- aqueous conversion of [Ce(C4H2O4)(H2O)8]⁺ (capped square antiprismatic, doublet, ligand bound by 1 carboxyl O) to [Ce(C4H2O4)(H2O)7]⁺ (dodecahedral, doublet, ligand bound by 1 carboxyl O), balanced by liquid water; ligand, in any protonation state: maleate: PBE0-D3(BJ)/SMD//B3LYP-D4 with no outer waters (remark: not checked against measurements) standard Gibbs energy change (ΔG°, 25 °C) -11.0 kJ mol⁻¹
- gaseous VCpF, name: (cyclopentadienyl)fluorovanadium: B2GP-PLYP-D3(BJ)//ωB97X-D3(BJ) (remark: not checked against measurements) vertical IP 7.36 eV, adiabatic ionization potential 7.21 eV
- F⁻-induced Si–Si bond scission in the silicon model cluster Si(OH)3–SiH2SiH3 in water, 3 extra explicit H2O, [etchant] = 1 M, associative pathway: ωB97M-V/SMD//B3LYP-D4 (remark: this method missed its lab check) E_elec(RC) rel. to isolated reactants -61.6 kJ mol⁻¹, ΔE_elec of TS1 (Si-F formation) vs. separated reactants -43.2 kJ mol⁻¹, first-intermediate (adduct) electronic energy relative to the free reactants -57.5 kJ mol⁻¹, electronic energy of transition state 2, where the silicon–silicon bond breaks, relative to infinitely separated reactants -36.5 kJ mol⁻¹, E_el(INT2, bond cleaved, new group on the center) − E_el(separated reactants) -60.8 kJ mol⁻¹, electronic energy change from the separated reactants to transition state 3 (hydrogen transfer) -42.7 kJ mol⁻¹
- atomic H on Si-terminated NbSi2(10-12) with 11.7 Si per nm² preadsorbed, in-plane cell area 1.53 nm²: rev-vdW-DF2 (remark: the layer has a lower arrangement that the search missed) net QTAIM charge on the adsorbate -0.62 e, work function change upon adsorption, ΔΦ -0.09 eV, highest-frequency harmonic mode of the adsorbate 2027 cm^-1
- Si40O70 model of amorphous SiOₓ with x = 1.75, reaction Si-O + HBr → Si-Br + H-O of one molecule with one Si-O bond, for a representative 1.63 Å Si–O bond, attacked Si coordinated by 3 O and 1 Si, leaving O by 2 Si, Si–O–Si angle 147°: r2SCAN+rVV10 (remark: the glass is a bond-switching model; the attacked bond doesn't fully break; a higher saddle may lie on the way) zero-point vibrational energy (ZPVE) correction to the saddle-point energy relative to the free molecule and the gas-free glass 0.00 eV
- interstitial H in amorphous In-Sc oxide (In:Sc = 5:1), mean over sites: DFT (r2SCAN) (remark: a learned potential made the glass; not checked against measurements; only 4 of 12 sites gave a value; in r2SCAN it would probably ionise first at most sites) E_a,min of the single hop from H on metal to hydroxyl, q = -1 1.02 eV
- reactant complex of the gas-phase protolysis ScCp2Cl + CH3OH → Sc(CH3O)Cp2 + HCl, spin singlet: ωB97X-D3(BJ) d(Sc–Cl) for the bond broken by the reaction 2.45 Å, Mayer bond order of the Sc–Cl bond broken in the reaction 0.88, d(H–O) for the bond broken by the reaction 0.97 Å, Mayer bond order of the H–O bond broken in the reaction 0.89, d(Sc–O) for the bond formed by the reaction 2.28 Å, Sc–O Mayer BO (bond made in the reaction) 0.33
- activated complex in the gas-phase abstraction reaction of Pt(CH3)2(CO)2 with atomic chlorine that yields Pt(CH2)(CH3)(CO)2 and HCl, on the doublet potential energy surface: ωB97X-D3(BJ) imaginary frequency magnitude 904 cm^-1, Hirshfeld charge of the first reactant fragment 0.23 e, spin density summed over the first reactant's atoms 0.63
- baddeleyite-type hafnium oxide, complex of a tin substitutional on hafnium and a tin substitutional on hafnium (Sn(Hf)–Sn(Hf)), charge +1, spin 1/2, about C1 symmetry, nucleus: Sn with 6 O at 2.03 to 2.20 Å, part of the defect, 3.88 Å from the atom with the most spin: r2SCAN on HSE06 geometries spin density integrated over the atom's Voronoi cell -0.001 electrons
- a-In–Ga–Zn–O with cation ratio In:Ga:Zn = 1:4:1, O atom (bonded to 1 In, 2 Ga and 1 Zn; 3.48 Å from the defect) at interstitial H (charge -1; as a hydroxyl; nearest metals Ga at 2.5 Å, Zn at 2.7 Å, In at 2.7 Å, Ga at 3.0 Å and In at 3.0 Å): HSE06 on r2SCAN geometries (remark: such values missed their lab check; a learned potential made the glass; it may ionize in a larger cell; metals trap two of the electrons, and in HSE06 such forms are almost never as stable as charge +1; includes a lasting rearrangement of the glass) nuclear quadrupole coupling constant C_Q of ¹⁷O 3.38 MHz
- decomposition of surface-bound SiH2Cl2 to surface-bound SiH2Cl and Cl on Si-terminated PtSi(011) (b < a < c) bearing an Si precoverage of 15.8 per nm², in-plane cell area 1.58 nm²: rev-vdW-DF2 (remark: not checked against measurements; the surface itself rearranges; the layer rearranges into a lower form than its reference; the search may have missed a lower arrangement of the layer) reaction energy with each species adsorbed separately -1.24 eV
- IGZO (InGaZnO4) (P2/m, no. 10), rhenium substitutional on gallium (Re(Ga)), Ga and Zn ordered in rows, charge +1, spin 3/2, about C1 symmetry, nucleus: Re with 5 O at 1.92 to 2.09 Å, part of the defect and with the most spin: r2SCAN on HSE06 geometries spin density integrated over the atom's Voronoi cell 2.127 electrons
- Q³ α-cristobalite SiO2(101) surface (4.9 SiOH nm⁻²), band of the O-H stretch of weakly hydrogen-bonded OH bonded to Si (the lower in wavenumber of 2 such; one mode per cell) at the reacting site before the step O-SiMe3* + ZrCl4 → O-ZrCl3* + SiMe3Cl (earlier: SiMe3(NMe2) binds at O-H and loses NMe2 as HNMe2), in-plane cell area of 1.6 nm²: rev-vdW-DF2 (remark: such values missed their lab check in r2SCAN+rVV10) harmonic wavenumber 3542 cm^-1
- boron interstitial in amorphous MoN, inserted into the largest voids, then relaxed, average over sites: RPBE on r2SCAN geometries (remark: the same calculation in r2SCAN missed its lab check; a learned potential made the glass; single hops understate the barrier to diffusion) lowest single-hop migration barrier 1.02 eV, solution energy at the saddle point of the lowest-barrier hop, relative to bulk B 0.84 eV
- polar orthorhombic (Pca21) Hf0.5Zr0.5O2 with Li on 6.25% of the cation sites and compensating vacancies on 4.69% of the O sites, stress-free, one quasi-random Hf15Zr15Li2O61 cell, uniform polarization reversal through the tetragonal structure: r2SCAN+rVV10 (remark: not checked against measurements; the polar phase is strongly distorted) energy barrier for polarization reversal 16.5 meV per formula unit, ΔE between final and initial polarization states, E_final − E_initial, with dopants kept on their original sites 12.0 meV per formula unit, P_s = ΔP/2 along the c axis 37.2 μC cm⁻²
- reaction Si2Cl6* → 2 SiCl3* on Si-terminated tetragonal MoSi2(112) precovered with 3.2 N(CH3)2 per nm², in-plane cell area 1.24 nm²: harmonic transition-state theory on optB88-vdW//rev-vdW-DF2 (remark: the same calculation in rev-vdW-DF2 missed its lab check on clean surfaces' barriers; DFT didn't follow the whole path; may be too fast, as any rise to the separated fragments isn't counted; further bonds break past the saddle) log10 of the forward rate constant in s⁻¹ at 200 °C -6.0, log10 of the forward rate constant in s⁻¹ at 300 °C -3.0, log10 of the forward rate constant in s⁻¹ at 400 °C -0.9, common logarithm of the reaction probability per surface collision from the gas phase at 300 °C, layer blocking not included -13.2
- free-standing HfO2 slab (parent phase: tetragonal P42/nmc, orientation: (101), cation layers: 6), indexing cell: 3.6 × 3.6 × 5.2 Å, surfaces: bare, defects per 45 Å² cell: 2 Lu_Hf and 1 V_O, dopant position: second cation layer: r2SCAN+rVV10 (remark: this method missed its lab check; the doped film is only metastable; includes the doped film's leaving its phase with the dopants in the middle) Lu segregation energy relative to the film center, negative when favorable -0.100 eV per Lu
- Ti3SiC2 (P63/mmc), Hf migration by the vacancy mechanism, on Si's site, paired with a vacancy of Si: PBEsol on r2SCAN geometries (remark: not checked against measurements) solute–vacancy binding enthalpy at 0 K (positive when the pair is bound) -0.05 eV
- gas-phase proton-transfer reaction ZrCl2I2 + HI → ZrClI3 + HCl: r2SCAN-D4//ωB97X-D3(BJ) (remark: the same calculation in ωB97M-V missed its lab check on transition metals' reaction enthalpies) ΔH_rxn at 298 K 14.7 kJ mol⁻¹
- a-In–Ga–Zn–O with cation ratio In:Ga:Zn = 2:1:3, O atom (bonded to 2 Ga and 1 Zn; 3.57 Å from the defect) at interstitial H (charge -1; as a hydroxyl; nearest metals Zn at 2.4 Å, Ga at 2.5 Å, Ga at 2.5 Å, Ga at 2.6 Å and Zn at 3.3 Å): DFT (r2SCAN) (remark: not checked against measurements; a learned potential made the glass; metals trap two of the electrons, and in HSE06 such forms are almost never as stable as charge +1; includes a lasting rearrangement of the glass; without the cell's charged background, about 0.2 eV higher per unit of positive charge; with the core hole its sign may differ) initial-state oxygen 1s core-electron binding energy minus its mean value in the film without defects -0.45 eV, initial-state oxygen 1s core-electron binding energy minus that of the same atom without the defect -0.37 eV
- germanium-I, chromium at a substitutional site (Cr(Ge)), at the measured lattice, charge -1, spin 3/2, about C3v symmetry, nucleus: Ge with 4 Ge at 2.42 to 2.45 Å, 4.12 Å from the atom with the most spin, mean of 3 alike: r2SCAN on HSE06 geometries (remark: may be spin-contaminated; sensitive to the k-mesh; rough, as it's sensitive to the k-mesh; the isotropic part lacks core polarization) isotropic component of the germanium-73 hyperfine tensor -8.92 MHz, uniaxial part (A∥ − A_iso)/2 of the Ge-73 hyperfine tensor -0.23 MHz
- a-In–Ga–Zn–O with cation ratio In:Ga:Zn = 1:1:2, O atom (bonded to 3 In; 3.20 Å from the defect) at an O vacancy (charge +2; the missing O was bonded to 2 In and 1 Ga; nearest metals In at 2.3 Å, In at 2.3 Å, Ga at 3.2 Å, Ga at 3.3 Å and Ga at 3.3 Å): DFT (r2SCAN) (remark: not checked against measurements; a learned potential made the glass; includes a lasting rearrangement of the glass; without the cell's charged background, about 0.2 eV higher per unit of positive charge; with the core hole its sign may differ) initial-state oxygen 1s core-electron binding energy minus its mean value in the film without defects -0.03 eV, initial-state oxygen 1s core-electron binding energy minus that of the same atom without the defect 0.09 eV
- [Mo(SO4)(H2O)5]+ (solvent: water), octahedral, quartet, ligand bound by 1 sulfuryl O; ligand, in any protonation state: sulfate: B3LYP-D4/C-PCM with 12 explicit outer waters mean bond length from Mo to the ligand's sulfuryl O 2.097 Å, d_avg(Mo–OH₂) 2.139 Å, no. of H-bonds donated to outer H₂O 8, n_HB accepted from outer-shell waters 4
- β-silicon nitride, complex of a germanium substitutional on silicon and interstitial hydrogen (Ge(Si)–H(i)), spin magnetic moments of 1 and 0 μB in charge states 0 and -1, respectively: hybrid DFT (HSE06) (remark: it has rearranged away from the named sites; one charge is never the lowest (negative U); such barriers missed their lab check, and real ones can be far lower) classical electron capture barrier at charge 0 from the configuration coordinate diagram 1.04 eV, nonradiative electron capture barrier in the Marcus approximation, charge state 0 before capture 1.23 eV, classical barrier for hole capture at charge state -1 (configuration-coordinate diagram) 0.60 eV, Marcus activation energy for hole capture by the defect in charge state -1 0.35 eV
- the reaction Rh(MeCp)(chd)* → Rh(cyclo[C(CH2)CHCHCHCH])(chd)* + H* on Rh(211) precovered with 7.9 NH per nm², 1.78 nm² cell, chd: 1,3-cyclohexadiene: harmonic transition-state theory on optB88-vdW//rev-vdW-DF2 (remark: the same calculation in rev-vdW-DF2 missed its lab check on clean surfaces' barriers; may be too fast, as any rise to the separated fragments isn't counted) log10 of the forward rate constant in s⁻¹ at 200 °C -4.3, log10 of the forward rate constant in s⁻¹ at 300 °C -1.5, log10 of the forward rate constant in s⁻¹ at 400 °C 0.5, common logarithm of the reaction probability per surface collision from the gas phase at 300 °C, layer blocking not included -8.9
- a-In–Ga–Zn–O with cation ratio In:Ga:Zn = 2:1:2, In atom (neighbours O at 2.11, 2.14, 2.25, 2.30 and 2.47 Å; H at 1.84 Å; nearest metal In at 3.15 Å; 1.84 Å from the defect) at an O vacancy with one H 2.1 Å away (charge -1; as H on metal; the missing O was bonded to 3 In and 1 Zn; the metals nearest to the vacant site are Zn at 1.7 Å, In at 1.7 Å, In at 2.1 Å, In at 2.6 Å and Zn at 3.6 Å): DFT (r2SCAN) (remark: such values missed their lab check, which had only other elements; a learned potential made the glass; it may ionize in a larger cell; metals trap two of the electrons, and in HSE06 such forms are almost never as stable as charge +1) ¹¹⁵In quadrupole coupling C_Q (eQV_zz/h) -315 MHz, asymmetry parameter η of the electric field gradient tensor 0.84
- rutile (titanium dioxide), chromium substitutional on titanium (Cr(Ti)), spin magnetic moments of 0 and 1 μB in charge states +2 and +1, respectively: HISS (remark: a lower electronic state was found; depends on the cell's size; such values missed their lab check) PL FWHM (0 K, electron capture, initial charge +2) 0.52 eV
- bare TiN(111), ending in Ti, recoil ejection of Ti from the surface, 0.93 nm² slab at 0 K, outermost Ti with 3 bonds to substrate N, launched at 7.34 eV along the outward normal, single run: r2SCAN molecular dynamics Ti restoring force (t = 93.53 fs) 1.12 eV/Å, Ti restoring force (t = 113.18 fs) 0.73 eV/Å, Ti restoring force (t = 138.44 fs) 0.45 eV/Å
- one Si atom on free-standing graphene with a four-atom hole (one C and its three neighbours), at the TS for diffusion through the layer: r2SCAN+rVV10 (remark: bonds of the sheet break open) perpendicular distance to the sheet mid-plane 0.01 Å, Bader charge on Si 1.86 e, PAW-sphere magnetic moment of Si 0.39 Bohr magnetons, shortest guest–sheet Si–C distance 1.73 Å, maximum atomic displacement in the sheet 0.48 Å, energy cost of deforming the sheet 2.11 eV
- electron-attachment-induced cleavage of vapor-phase OsO3F2 into neutral OsO3F and the atomic fluorine anion: CCSD(T)//ωB97X-D3(BJ) (remark: not checked against measurements; some of this molecule's thresholds have a large triples correction) thermodynamic energy threshold E_thr at 0 K -0.14 eV
- gaseous RhCl3F3: r2SCAN-D4//ωB97X-D3(BJ) (remark: the doublet is spin-contaminated, so the true gap may be twice this; a ground state's spin is unsure; a species has a lower, rearranged form) energy of the doublet relative to the quartet -7.8 kJ mol⁻¹
- α-AlF3(01-12) at its fivefold site, reaction Al(dmae)3* → Al vacancy + Al(dmae)3(g) (dmae = 2-dimethylaminoethoxide) at a top Al atom (originally bonded to 5 F), 1.92 nm² cell: rev-vdW-DF2//r2SCAN+rVV10 (remark: not checked against measurements; a state may be metastable; crowded by its periodic images) E_des of the etch product 5.41 eV